Computed values

| crystal | system | theory | remark | energy change from the stoichiometric interface (relative to N2 at 0 K, uncorrected) [eV per N removed] |
|---|---|---|---|---|
| capacitor at V = 0 (film: wurtzite AlN (0001), both electrodes: TiN (111) with Ti termination) | 8 cation planes thick, rock-salt TiN strained to fit the film, abrupt single-domain model, with 1/3 N removed for each outermost cation at its top interface, polarized away from the top interface | LDA on r2SCAN+rVV10 geometries | not checked against measurements; includes any change in the interface's reconstruction | 3.88 |